Within GGA-PBE, the MnP-type nickel monosilicide (010) surface (Pnma) (10.2 Å film) is found to have a mean distance to the nearest neighbour of 2.269 Å, a distance between the film's outermost nuclei of 8.324 Å and a shortest distance between two atoms of 2.247 Å.